Computed values

compound & case & method & length of the O-Ti bond anchoring it to the surface prior to recoil [Å] & q$_{Bader}$ of the kicked O (before the kick) [e] & average Bader charge on the bonded Ti neighbours prior to recoil [e] \\
\hline
initially bare TiN(100), then modified (N replaced by 2 O: 1.4 per nm²) & recoil ejection of O from the surface, kick along the outward normal to the O atom, which has 1 O-Ti bond to the surface and is outermost, 0.71 nm² cell at 0 K & r²SCAN & 1.66 & -0.95 & 1.96 \\